Computed values

At the r2SCAN meta-GGA level, Pb2CdS2Se (P-3m1) shows an electron effective mass of 0.27 m_e.